formula  symmetry  functional  remark  excess enthalpy over a mechanical mixture of Pmmm Ca$_2$Pb$_4$Te$_3$Se$_3$ and Pmmm Ca$_2$Pb$_4$Se$_3$S$_3$ [meV atom⁻¹]
Pb$_4$Ca$_2$Te$_2$Se$_3$S  #47  N12-SX  doubtful: it includes the strain energy of another functional's geometry  2.992